{"compound": "freestanding (100)-oriented HfO2 thin film 6 cation layers thick, cut from the ferroelectric orthorhombic Pca2_1 phase", "system": "polar axis [001], NH occupying surface O sites at a coverage of 1 per 25 Å² on each face", "method": "r2SCAN+rVV10", "remark": "not checked against measurements", "mean surface M–(μ_4-O) bond distance [Å]": 2.20, "mean Bader charge of 4-coordinate oxygen at the surface [e]": -1.34}
{"compound": "the first transition state in the aqueous cleavage of the B-O bond of B(OH)2-OB(OH)2 (a cluster model of B2O3) by OH⁻", "system": "3 further explicit waters, etchant at 1 mol/L, associative path; at this point: B-O forms and H transfer", "method": "ωB97M-V/SMD//B3LYP-D4", "Wiberg bond index of the B–O bond to the leaving group": 0.85, "charge of the central B in Knizia's intrinsic atomic orbital scheme [e]": 0.92, "IAO-derived partial atomic charge on the O being displaced [e]": -0.74, "WBI of the forming B–O bond": 0.31}
{"compound": "a Ge vacancy near the interface of pseudomorphic Si0.5Ge0.5 on Si(001)", "system": "3.5 Å into the Si0.5Ge0.5 from interface 1, at a site bonded to 2 Ge + 2 Si", "method": "HSE", "remark": "one site in one model; shallow levels aren't counted; a nearby site is lower; a lower state of another sort isn't counted", "lowest-energy charge state with the Fermi level at the Si0.5Ge0.5 valence band edge [e]": 0.00, "stable charge state at the CBM of Si0.5Ge0.5 [e]": -2}
{"compound": "amorphous SiO2 with 4.1 OH per nm², carrying the product of O-H* + Mo(C6H6)2 → O-Mo(C6H6)(C6H6·H)*", "system": "reaction Mo(C6H6)(C6H6·H)* + H2 → MoH(C6H6)(C6H6·H)* + H* (with that H on an atom that held the fragment, and then MoC12H14 leaves to the gas), 1.45 nm² cell, gas at 10 Pa", "method": "transition-state theory on optB88-vdW//r2SCAN+rVV10", "remark": "not checked against measurements; one patch of a glass that a learned potential made; the precursor's own reaction is doubtful; the slab has a lower form; with estimated vibrations", "Arrhenius activation energy for desorption of the gaseous product at 250 °C [eV]": 1.52, "log10 of the rate coefficient for desorption of the gaseous product in s⁻¹ at 250 °C": 4.6}
{"compound": "interstitial O at the Σ3 (112)[1-10] symmetric tilt grain boundary in IrAl with the CsCl structure", "system": "solute coverage of one atom per 0.88 nm²", "method": "RPBE", "remark": "not checked against measurements", "interstitial segregation energy from bulk IrAl at the lowest-energy segregation site (negative if exothermic) [eV]": -1.79}
{"compound": "Cl-passivated 2×1 Si(100) surface with each dimer atom capped by a single Cl", "system": "one impact of a neutral 15 eV Ar atom, incident along the normal, aimed at a point 0.1 Å from the highest Si atom, on a line that passes 0.75 Å from Cl 1.9 Å above the top and 0.10 Å from Si at the top, slab at 0 K, depths below the host's highest atom, negative above it", "method": "r2SCAN molecular dynamics", "remark": "one trajectory, not a mean", "projectile depth in the 58 fs snapshot [Å]": -2.76, "projectile depth in the 99.9 fs snapshot [Å]": -2.63, "projectile depth in the 183.9 fs snapshot [Å]": -2.87, "projectile depth in the 267.9 fs snapshot [Å]": -3.41, "projectile depth in the 351.9 fs snapshot [Å]": -4.14, "projectile depth in the 435.9 fs snapshot [Å]": -4.86}
{"compound": "wurtzite GaN alloyed with Sr and Ge at 12.5% and 12.5% of the cation sites, respectively", "system": "σ = 0, single SQS configuration, Ga36Sr6Ge6N48", "method": "r2SCAN+rVV10", "(Z*_11 + Z*_22)/2 of Ga, mean, with axis 3 along c [e]": 2.70, "mean Born dynamical charge of Ga along [0001] or [001] (c axis) [e]": 2.79, "(Z*_11 + Z*_22)/2 of Ge, mean, with axis 3 along c [e]": 3.13, "mean Born dynamical charge of Ge along [0001] or [001] (c axis) [e]": 3.19, "(Z*_11 + Z*_22)/2 of Sr, mean, with axis 3 along c [e]": 2.28, "mean Born dynamical charge of Sr along [0001] or [001] (c axis) [e]": 2.29}
{"compound": "cation–anion codoped Pca2₁ Hf0.5Zr0.5O2 (La on 3.12% of cation sites, F on 1.56% of anion sites)", "system": "σ = 0, single SQS configuration, Zr16Hf15LaO63F", "method": "HSE", "remark": "not checked against measurements", "theoretical band gap (counting any defect levels) [eV]": 5.71}
{"compound": "Al2O3/Al0.25Ga0.75N(0001) stack", "system": "O vacancy (charge +2; 4.8 Å into the amorphous Al2O3 from the interface at the Ga face (0001) of Al0.25Ga0.75N; nearest its centre are Al at 2.1 Å, O at 2.5 Å and O at 2.7 Å) in a stack", "method": "PBEsol on HSE06 geometries", "remark": "atoms' shifts narrowly missed their lab check; one small model of the interface; the glass has partly ordered; includes a wider rearrangement of the stack", "initial-state Al 2p XPS shift produced by the defect at a single atomic site 3.3 Å from its center [eV]": 0.40, "initial-state Al 2p XPS shift produced by the defect at a single atomic site 3.4 Å from its center [eV]": 0.54, "initial-state O 1s XPS shift produced by the defect at a single atomic site 3.5 Å from its center [eV]": 0.48, "initial-state O 1s XPS shift produced by the defect at a single atomic site 3.6 Å from its center [eV]": 0.46, "initial-state O 1s XPS shift produced by the defect at a single atomic site 3.7 Å from its center [eV]": -0.56, "initial-state Al 2p XPS shift produced by the defect at a single atomic site 3.7 Å from its center [eV]": 0.88}
{"compound": "non-crystalline Ga2O3", "system": "O atom (bonded to 3 Ga; 3.19 Å from the defect) at an O vacancy (charge +2; the missing O was bonded to 3 Ga; nearest metals Ga at 1.7 Å, Ga at 2.0 Å, Ga at 2.0 Å, Ga at 3.0 Å and Ga at 3.5 Å)", "method": "r²SCAN", "remark": "not checked against measurements; a learned potential made the glass; includes a lasting rearrangement of the glass; without the cell's charged background, about 0.2 eV higher per unit of positive charge; with the core hole its sign may differ", "initial-state O 1s core-level binding energy shift relative to the O average in the defect-free film [eV]": 0.50, "O 1s binding energy shift in the initial-state approximation, relative to the same atom without the defect [eV]": -0.04}
{"compound": "P21/c monoclinic phase of ZrO2 with Al dopants on 6.25% of cation sites and V co-dopants on 6.25%", "system": "σ = 0, single SQS configuration, Zr28Al2V2O64", "method": "HSE", "average low-frequency dielectric constant at constant strain": 21.2, "smallest principal component of the clamped static dielectric tensor": 16.4, "middle principal static relative permittivity at fixed strain": 22.9, "largest principal static dielectric constant at fixed strain": 24.4}
{"compound": "one excess H2O in molecular or dissociated (2 OH) form in a-InGaZnO (In/Ga/Zn = 1/4/1)", "system": "at a site beside a void where it rests at charge 0 as two hydroxyls, with O bonded to Ga at 1.84 Å, Zn at 2.09 Å, and O bonded to In at 2.21 Å, In at 2.26 Å, In at 2.44 Å", "method": "HISS", "remark": "a learned potential made the glass; not checked against measurements, and a related check on crystals missed; one site in one model", "energy of two hydroxyls relative to the intact molecule [eV]": -1.10}
{"compound": "pristine W(110)", "system": "reaction Hf(OtBu)4 → C16H35HfO4* + H* (by C-H scission; Hf(OtBu)4 = tetrakis(tert-butoxo)hafnium) at a full inhibitor layer of trimethoxy(propyl)silane (bound by Si(nPr)(OMe)3 → SiC5H13O2* + CH2O* + ½ H2; 2.0 per nm²), surface cell area 1.48 nm², p = 10 Pa", "method": "transition-state theory on optB88-vdW//r2SCAN+rVV10", "remark": "not checked against measurements; an unconfirmed saddle; the inhibitors move aside, over an unknown barrier; with estimated vibrations", "Arrhenius activation energy for reaction from the adsorbed state (250 °C) [eV]": 1.76, "log k (base 10, k in s⁻¹) for the surface reaction from the adsorbed state at 250 °C": -7.2, "log10(k_−1/s⁻¹) for the reverse step at 250 °C": 6.3, "log10 of the reactive uptake coefficient at 250 °C": -15.6}
{"compound": "amorphous indium-zinc oxide (1:1 In:Zn)", "system": "Zn atom (neighbours O at 1.97, 1.97, 2.03 and 2.09 Å; H at 1.82 Å; nearest metal In at 2.90 Å; 1.82 Å from the defect) at interstitial H (charge 0; as H on metal; nearest metals Zn at 1.8 Å, Zn at 1.8 Å, Zn at 2.9 Å, Zn at 3.1 Å and In at 3.6 Å)", "method": "r²SCAN", "remark": "a learned potential made the glass; the isotropic part lacks core polarization; this form is never the stable one in HSE06", "isotropic ⁶⁷Zn hyperfine coupling constant [MHz]": -46.0, "principal value of A(⁶⁷Zn) with the smallest magnitude [MHz]": -32.0, "⁶⁷Zn hyperfine tensor eigenvalue of second-largest magnitude [MHz]": -49.9, "largest-magnitude principal value of the ⁶⁷Zn hyperfine tensor [MHz]": -56.1}
{"compound": "4H-SiC", "space_group": "P63mc", "system": "B on C's site next to interstitial O, in its lowest form at each charge", "method": "HSE", "remark": "not checked against measurements", "ε(+1/-1) − E_VBM at ΔV/V = -1.5% (hydrostatic) [eV]": 1.848, "ε(+1/-1) − E_VBM at ΔV/V = +1.5% (hydrostatic) [eV]": 1.803, "thermodynamic transition level ε(+1/-1) relative to the valence band maximum under -2% biaxial strain in the (001) plane [eV]": 1.842, "thermodynamic transition level ε(+1/-1) relative to the valence band maximum under +2% biaxial strain in the (001) plane [eV]": 1.657, "ε(+1/-1) − E_VBM for the lowest-energy orientation under [100] uniaxial stress at -1% strain [eV]": 1.737, "ε(+1/-1) − E_VBM for the lowest-energy orientation under [100] uniaxial stress at +1% strain [eV]": 1.756}
{"compound": "tetragonal BaTiO3", "space_group": "P4mm", "system": "interstitial C, with the pure elements as reservoirs", "method": "r2SCAN with HSE06 band edges", "remark": "the perfect host is probably unstable at 0 K; a lower state may be missing; not checked against measurements", "formation energy for E_F in the middle of the band gap [eV]": 1.12, "most stable charge state with the Fermi level at midgap [e]": 4}
{"compound": "gaseous HfCl3(NEt2)", "system": "name: trichloro(diethylamido)hafnium", "method": "B2GP-PLYP-D3(BJ)//ωB97X-D3(BJ)", "remark": "not checked against measurements", "IP_vert [eV]": 8.99, "first adiabatic ionization energy [eV]": 8.37, "EA_adiab [eV]": 0.52, "E(neutral) − E(anion) at the anion's equilibrium geometry [eV]": 1.47}
{"compound": "(CH3)3CNH* + O* → (CH3)3CN* + OH* on Mo(110)", "method": "harmonic transition-state theory on optB88-vdW//rev-vdW-DF2", "remark": "the same calculation in rev-vdW-DF2 missed its lab check on barriers", "base-10 logarithm of the per-site forward rate constant in s⁻¹ at 200 °C and unit coverages": 4.1, "base-10 logarithm of the per-site forward rate constant in s⁻¹ at 300 °C and unit coverages": 5.7, "base-10 logarithm of the per-site forward rate constant in s⁻¹ at 400 °C and unit coverages": 6.8, "log10 of the reverse rate constant in s⁻¹ at 300 °C, per site at unit coverages": 5.0}
{"compound": "B_Rh in Rh(110) (site depth 4.0 Å)", "system": "off-site relaxation of B", "method": "BEEF-vdW on rescaled rev-vdW-DF2 geometries", "remark": "the same calculation in rev-vdW-DF2 missed its lab check on pure metals", "ΔE_sub (B from BH3(g) − 3/2 H2(g), Rh to Rh(s)) [eV]": 0.05, "E_segr from a like site at 5.2 Å depth to this site (negative if exothermic) [eV]": 0.00}
{"compound": "adatom of O on free-standing monolayer WS2 (2H) under 2% biaxial compression", "method": "r2SCAN+rVV10", "remark": "such values missed their lab check", "ε(0/−) − E_v [eV]": 2.36, "E_c − ε(0/−) [eV]": -0.25, "ε(0/-1) vs. vacuum [eV]": -3.51}
{"compound": "single O2 molecule in an interstitial position in amorphous InGaZnO4 cooled from the melt at 270 K/ps", "system": "charge -1, as a superoxide ion, with O bonded to In at 2.22 Å, In at 2.33 Å, and O bonded to Zn at 2.09 Å", "method": "r²SCAN", "remark": "a learned potential made the glass", "d(O–O) [Å]": 1.320, "largest harmonic vibrational wavenumber with only the defect atoms free to move [cm^-1]": 1152, "average Bader effective charge of the O in question [e]": -0.39}
{"compound": "glassy MgSiO3", "system": "reaction Mg-O + HF → Mg-F + H-O of one molecule with one Mg-O bond, at one 2.02 Å bond picked for a low product, with the attacked Mg bonded to 5 O, and the leaving O to 1 Si and 2 Mg at angles of 91° and 137° to the bond", "method": "transition-state theory on r2SCAN+rVV10", "remark": "not checked against measurements; a learned potential made the glass; other bonds change too; rough, as the saddle's unstable mode wasn't resolved; a higher saddle may lie on the way; no tunnelling or back reaction", "log10 of the pre-exponential factor in s⁻¹ at 25 °C, including the zero-point contribution": 12.6, "log10 of the pre-exponential factor in s⁻¹ at 400 °C, including the zero-point contribution": 12.8, "log10 of the pre-exponential factor in s⁻¹ at 900 °C, including the zero-point contribution": 12.9}
{"compound": "pristine Ru(0001)", "system": "reaction HfCp2Me2 → C12H15Hf* + H* (by C-H scission; HfCp2Me2 = bis(cyclopentadienyl)dimethylhafnium) at a full inhibitor layer of pyridine (bound by pyridine → pyridine*; 2.5 per nm²), less one molecule per cell,, in-plane cell area 1.57 nm²", "method": "r2SCAN+rVV10", "remark": "not checked against measurements", "E_TS relative to the separated reactants [eV]": -1.18, "E_a from the adsorbed state [eV]": 0.44, "E_TS(inhibited) − E_TS(uninhibited), each at its best site [eV]": 0.21, "energy of the adsorbed products relative to the separated reactants [eV]": -2.14}
{"compound": "gaseous MoO2Me", "system": "name: methyldioxomolybdenum", "method": "ωB97M-V without VV10//ωB97X-D3(BJ)", "remark": "not checked against measurements", "average static electronic dipole polarizability [Å³]": 8.95}
{"compound": "an adatom of Ag on free-standing monolayer 2H-WSe2", "method": "HSE", "stable charge state at midgap Fermi level [e]": 0.00, "most positive thermodynamically stable charge [e]": 1, "lowest stable charge state [e]": 0.00}
{"compound": "amorphous indium-gallium oxide (3:1 In:Ga)", "system": "O atom (bonded to 3 In; to 4 In without the defect; 3.09 Å from the defect) at interstitial H (charge -1; as H on metal; nearest metals Ga at 1.5 Å, In at 2.3 Å, In at 2.5 Å, In at 3.3 Å and Ga at 3.4 Å)", "method": "LAK on r2SCAN geometries", "remark": "such values missed their lab check; a learned potential made the glass; usually not the lowest form at this charge; includes a lasting rearrangement of the glass", "C_Q(¹⁷O) [MHz]": 3.12}
{"compound": "an interstitial H2 molecule in amorphous In-Zn oxide (In:Zn = 5:1)", "system": "mean over sites beside voids", "method": "HSE06 + transition-state theory with r2SCAN prefactors", "remark": "a learned potential made the glass; not checked against measurements", "log10 of the hop frequency (s⁻¹) of H2 over its lowest migration barrier at 100 °C, q = 0": 0.4, "log10 of the hop frequency (s⁻¹) of H2 over its lowest migration barrier at 250 °C, q = 0": 3.8, "log10 of the hop frequency (s⁻¹) of H2 over its lowest migration barrier at 400 °C, q = 0": 5.7}
{"compound": "TiC (titanium(IV) carbide)", "space_group": "Fm-3m", "system": "substitutional zinc impurity at the titanium site", "method": "RPBE on r2SCAN geometries", "remark": "not checked against measurements", "heat of solution of zinc (references: bulk Zn and bulk Ti) [eV]": 6.12}
{"compound": "Cu2Al3", "space_group": "P-3m1", "system": "no grain boundaries, completely diffuse surface scattering, orientation average", "method": "r2SCAN + a Boltzmann size-effect model", "remark": "not checked against measurements; its bulk resistivity comes from a calculation that missed its lab check", "electrical resistivity at T = 295 K for a square cross-section interconnect line with 5 nm width [micro-ohm cm]": 34.4, "electrical resistivity at T = 295 K for a square cross-section interconnect line with 10 nm width [micro-ohm cm]": 20.5, "electrical resistivity at T = 295 K for a square cross-section interconnect line with 20 nm width [micro-ohm cm]": 13.4, "electrical resistivity at T = 295 K for a square cross-section interconnect line with 50 nm width [micro-ohm cm]": 9.16}
{"compound": "gaseous ZrCl2(NEtMe)", "system": "name: dichloro(ethylmethylamido)zirconium", "method": "ωB97X-D3(BJ)", "centre-to-ligand Zr–Cl distance [Å]": 2.357, "Zr–N distance [Å]": 1.999, "angle between two Zr–Cl bonds [degrees]": 121, "smallest chlorine–zirconium–nitrogen angle [degrees]": 118, "widest Cl–Zr–N angle [degrees]": 121}
{"compound": "HCl/monoclinic WO3(001) adsorption system, bare surface", "system": "associative (non-dissociative) adsorption at 0.92 nm⁻²", "method": "ωB97M-V//r2SCAN+rVV10", "remark": "not checked against measurements", "adsorption energy (negative if bound) [eV]": -0.53}
{"compound": "single Ta atom on freestanding pristine monolayer MoTe2 in the 1H phase", "method": "RPBE on r2SCAN+rVV10 geometries", "remark": "the same calculation in r2SCAN+rVV10 missed its lab check", "−ΔE_ads at the most stable site, relative to the free atom [eV]": 5.27}